wet chemical oxidation of the Ga-Sb bond in GaSb (cluster model Ga(OH)2(H2O)-SbH2) by aqueous Br2, 3 further explicit waters, etchant at 1 mol/L
functional: PBE0-D3(BJ)/SMD//B3LYP-D4
remark: this method missed its lab check; includes the metal's uptake of water; the metal may hold too few waters
Gibbs energy of the reactant complex relative to the separated reactants (25 °C): -6.4 kJ/mol
Gibbs energy of the product complex relative to the separated reactants (25 °C): -265.2 kJ/mol

aqueous cleavage of the Si-O bond of SiF-O at a corner of the cage Si4O6, whose other corners bear H (a cluster model of SiO2) by water, associative route in pure H₂O, 3 explicit waters in addition to the reactants
functional: ωB97M-V/SMD//B3LYP-D4
remark: this method missed its lab check
Gibbs energy of the reactant complex relative to the separated reactants (25 °C): 21.6 kJ/mol
Gibbs energy of the first transition state relative to the separated reactants (Si-O forms, 25 °C): 29.5 kJ/mol
Gibbs energy of the first intermediate relative to the separated reactants (adduct, 25 °C): 12.8 kJ/mol
Gibbs energy of the second transition state relative to the separated reactants (H transfer, 25 °C): 24.5 kJ/mol
Gibbs energy of the second intermediate relative to the separated reactants (adduct, 25 °C): 20.8 kJ/mol
Gibbs energy of the product complex relative to the separated reactants (25 °C): -63.9 kJ/mol

oxidation of the Si–Ge linkage in the SiGe model compound SiH2(GeH3)–GeH3 with AcOOH in H2O, oxidation by a one-step mechanism, 1 mol dm⁻³ etchant, 3 explicit water molecules added
functional: PBE0-D3(BJ)/SMD//B3LYP-D4
remark: this method missed its lab check
Gibbs energy of the reactant complex relative to the separated reactants (25 °C): 20.8 kJ/mol
Gibbs energy of the transition state relative to the separated reactants (Si-O forms, Ge-O forms, Si-Ge breaks, O-O breaks and H transfer, 25 °C): 104.9 kJ/mol
Gibbs energy of the product complex relative to the separated reactants (25 °C): -385.0 kJ/mol

aqueous oxidation of the Ge-Si bond of GeH-Si at a corner of a ten-atom cage cut from silicon and capped with H, as on a (111) face, with Si elsewhere (a cluster model of SiGe) by peracetic acid, 3 more waters included explicitly, 1 mol dm⁻³ etchant, oxidation proceeds stepwise
functional: PBE0-D3(BJ)/SMD//B3LYP-D4
remark: this method missed its lab check
Gibbs energy of the reactant complex relative to the separated reactants (25 °C): 21.0 kJ/mol
Gibbs energy of the first transition state relative to the separated reactants (Si-O forms and 2 H transfers, 25 °C): 90.3 kJ/mol
Gibbs energy of the intermediate relative to the separated reactants (with the bond whole, 25 °C): 87.0 kJ/mol
Gibbs energy of the second transition state relative to the separated reactants (Ge-O forms, Ge-Si breaks, O-O breaks and 2 H transfers, 25 °C): 99.9 kJ/mol
Gibbs energy of the product complex relative to the separated reactants (25 °C): -360.7 kJ/mol

SiF3-CH3 + H2O2 reaction in water (Si–C bond oxidation, low-k OSG cluster model), 3 more waters included explicitly, 1 mol dm⁻³ etchant, oxidation proceeds stepwise
functional: ωB97M-V/C-PCM//B3LYP-D4
remark: this method missed its lab check
Gibbs energy of the reactant complex relative to the separated reactants (25 °C): 32.1 kJ/mol
Gibbs energy of the intermediate relative to the separated reactants (adduct, 25 °C): 61.3 kJ/mol
Gibbs energy of the product complex relative to the separated reactants (25 °C): -304.9 kJ/mol

wet chemical oxidation of the Ge-Si bond in SiGe (cluster model Ge(SiH3)3-SiH3) by aqueous H2O2, oxidation by a one-step mechanism, 1 mol dm⁻³ etchant, 3 explicit water molecules added
functional: ωB97M-V/SMD//B3LYP-D4
remark: this method missed its lab check
Gibbs energy of the reactant complex relative to the separated reactants (25 °C): 27.5 kJ/mol
Gibbs energy of the transition state relative to the separated reactants (Ge-O forms, Si-O forms, Ge-Si breaks, O-O breaks and 3 H transfers, 25 °C): 122.3 kJ/mol
Gibbs energy of the product complex relative to the separated reactants (25 °C): -378.8 kJ/mol

Si–N bond rupture in the Si(OSiH3)(NH2)2-NHSiH3 cluster model of silicon oxynitride on reaction with H2O in aqueous medium, associative route in pure H₂O, 3 explicit waters in addition to the reactants
functional: LC-ωPBE-D3(BJ)/SMD//B3LYP-D4
remark: this method missed its lab check
Gibbs energy of the reactant complex relative to the separated reactants (25 °C): 15.2 kJ/mol
Gibbs energy of the first transition state relative to the separated reactants (Si-O forms, 25 °C): 79.4 kJ/mol
Gibbs energy of the first intermediate relative to the separated reactants (adduct, 25 °C): -14.0 kJ/mol
Gibbs energy of the second intermediate relative to the separated reactants (adduct, 25 °C): 31.3 kJ/mol
Gibbs energy of the third intermediate relative to the separated reactants (adduct, 25 °C): 4.3 kJ/mol
Gibbs energy of the fourth transition state relative to the separated reactants (Si-N breaks, 25 °C): 12.6 kJ/mol

the aqueous cleavage of the Si-O bond of SiF3-OSi(OH)3 (a cluster model of SiO2) by H3PO4, 3 further explicit waters, etchant at 1 mol/L, associative path
functional: ωB97M-V/SMD//B3LYP-D4
remark: this method missed its lab check
Gibbs energy of the reactant complex relative to the separated reactants (25 °C): 18.3 kJ/mol
Gibbs energy of the first transition state relative to the separated reactants (Si-O forms and H transfer, 25 °C): 18.4 kJ/mol
Gibbs energy of the first intermediate relative to the separated reactants (adduct, 25 °C): 6.7 kJ/mol
Gibbs energy of the second transition state relative to the separated reactants (Si-O forms, 25 °C): 33.3 kJ/mol
Gibbs energy of the second intermediate relative to the separated reactants (adduct, 25 °C): 16.5 kJ/mol
Gibbs energy of the third intermediate relative to the separated reactants (adduct, 25 °C): 18.5 kJ/mol

aqueous cleavage of the Si-Sb bond of SiH2(OH)-SbH2 (a cluster model of antimony-doped silicon) by F⁻, 3 additional explicit water molecules, 1 M etchant, associative mechanism
functional: LC-ωPBE-D3(BJ)/SMD//B3LYP-D4
remark: this method missed its lab check
Gibbs energy of the reactant complex relative to the separated reactants (25 °C): 23.2 kJ/mol
Gibbs energy of the first transition state relative to the separated reactants (Si-F forms, 25 °C): 47.4 kJ/mol
Gibbs energy of the first intermediate relative to the separated reactants (adduct, 25 °C): 29.7 kJ/mol
Gibbs energy of the second transition state relative to the separated reactants (Si-Sb breaks, 25 °C): 40.1 kJ/mol
Gibbs energy of the second intermediate relative to the separated reactants (with the bond broken and a new group on the center, 25 °C): 21.4 kJ/mol
Gibbs energy of the third transition state relative to the separated reactants (H transfer, 25 °C): 35.6 kJ/mol

aqueous cleavage of the Zn-O bond of Zn(OH)(H2O)2-OIn(OH)2(H2O) (a cluster model of an oxide of In, Ga, Zn or Sn, such as IGZO or ITO) by oxalic acid, extra explicit waters: 3, etchant: 1 M, path: new group binds to the metal first
functional: PBE0-D3(BJ)/SMD//B3LYP-D4
remark: this method missed its lab check; includes the metal's uptake of water; the metal may hold too few waters; forms with a further bridge, which can be much lower, were left out
Gibbs energy of the reactant complex relative to the separated reactants (25 °C): -59.2 kJ/mol
Gibbs energy of the first transition state relative to the separated reactants (Zn-O forms, 25 °C): -52.7 kJ/mol
Gibbs energy of the first intermediate relative to the separated reactants (with the bond whole and a new group other than water on the metal, 25 °C): -68.8 kJ/mol
Gibbs energy of the second intermediate relative to the separated reactants (with the bond whole and a new group other than water on the metal, 25 °C): -97.2 kJ/mol
Gibbs energy of the product complex relative to the separated reactants (25 °C): -73.7 kJ/mol

Si–H oxidation reaction between Si(OH)F2-H and H2O2 in water, 3 more waters included explicitly, 1 mol dm⁻³ etchant, oxidation proceeds stepwise
functional: ωB97M-V/SMD//B3LYP-D4
remark: this method missed its lab check
Gibbs energy of the reactant complex relative to the separated reactants (25 °C): 19.9 kJ/mol
Gibbs energy of the intermediate relative to the separated reactants (adduct, 25 °C): 43.8 kJ/mol
Gibbs energy of the second transition state relative to the separated reactants (H-O forms, Si-H breaks, O-O breaks and H transfer, 25 °C): 95.0 kJ/mol
Gibbs energy of the product complex relative to the separated reactants (25 °C): -435.3 kJ/mol

the aqueous cleavage of the Si-F bond of Si(OH)2F-F by OH⁻, 3 further explicit waters, etchant at 1 mol/L, associative path
functional: r2SCAN-D4/SMD//B3LYP-D4
remark: this method missed its lab check
Gibbs energy of the reactant complex relative to the separated reactants (25 °C): -39.9 kJ/mol
Gibbs energy of the first transition state relative to the separated reactants (Si-O forms and H transfer, 25 °C): 9.4 kJ/mol
Gibbs energy of the intermediate relative to the separated reactants (adduct, 25 °C): -53.6 kJ/mol
Gibbs energy of the second transition state relative to the separated reactants (Si-F breaks, 25 °C): -35.5 kJ/mol
Gibbs energy of the product complex relative to the separated reactants (25 °C): -56.6 kJ/mol

aqueous etch step in which the Si-O bond of the Hf-silicate cluster Si(OH)3-OHf(OH)3 is acid-hydrolyzed with H3O⁺, 3 additional explicit water molecules, 1 M etchant, associative mechanism
functional: ωB97M-V/SMD//B3LYP-D4
remark: this method missed its lab check; includes the metal's uptake of water; the metal may hold too few waters; forms with a further bridge, which can be much lower, were left out
Gibbs energy of the reactant complex relative to the separated reactants (25 °C): -62.2 kJ/mol
Gibbs energy of the first transition state relative to the separated reactants (Si-O forms, 25 °C): 12.8 kJ/mol
Gibbs energy of the first intermediate relative to the separated reactants (adduct, 25 °C): 6.1 kJ/mol
Gibbs energy of the second transition state relative to the separated reactants (H transfer, 25 °C): 6.7 kJ/mol
Gibbs energy of the second intermediate relative to the separated reactants (adduct, 25 °C): -8.8 kJ/mol
Gibbs energy of the third transition state relative to the separated reactants (Si-O breaks, 25 °C): 1.3 kJ/mol

wet-etch step in which HF in water breaks the Si-Cl bond of SiCl3-Cl, 3 additional explicit water molecules, 1 M etchant, associative mechanism
functional: ωB97M-V/C-PCM//B3LYP-D4
remark: this method missed its lab check
Gibbs energy of the reactant complex relative to the separated reactants (25 °C): 36.2 kJ/mol
Gibbs energy of the first transition state relative to the separated reactants (Si-F forms and 2 H transfers, 25 °C): 67.2 kJ/mol
Gibbs energy of the intermediate relative to the separated reactants (adduct, 25 °C): 10.0 kJ/mol
Gibbs energy of the second transition state relative to the separated reactants (Si-Cl breaks, 25 °C): 20.4 kJ/mol
Gibbs energy of the product complex relative to the separated reactants (25 °C): -4.2 kJ/mol

aqueous cleavage of the Si-O bond of Si(OH)2-O in the ring Si(OH)2O(SiH2O)4 (a cluster model of SiO2) by water, associative route in pure H₂O, 3 explicit waters in addition to the reactants
functional: ωB97M-V/SMD//B3LYP-D4
remark: this method missed its lab check
Gibbs energy of the reactant complex relative to the separated reactants (25 °C): 7.4 kJ/mol
Gibbs energy of the first transition state relative to the separated reactants (Si-O forms, 25 °C): 50.1 kJ/mol
Gibbs energy of the first intermediate relative to the separated reactants (adduct, 25 °C): 48.4 kJ/mol
Gibbs energy of the second intermediate relative to the separated reactants (adduct, 25 °C): 80.3 kJ/mol
Gibbs energy of the third intermediate relative to the separated reactants (adduct, 25 °C): 71.8 kJ/mol
Gibbs energy of the product complex relative to the separated reactants (25 °C): 22.9 kJ/mol

hydrolysis of Si(OSiH3)3–OSiH3 (a cluster mimicking SiO2) at the Si–O bond promoted by H3PO4(aq), reactants plus 3 explicit H2O, etchant conc. 1 M, direct non-adduct route
functional: ωB97M-V/C-PCM//B3LYP-D4
remark: this method missed its lab check
Gibbs energy of the reactant complex relative to the separated reactants (25 °C): 37.6 kJ/mol
Gibbs energy of the transition state relative to the separated reactants (Si-O forms, Si-O breaks and 4 H transfers, 25 °C): 106.5 kJ/mol
Gibbs energy of the product complex relative to the separated reactants (25 °C): 37.9 kJ/mol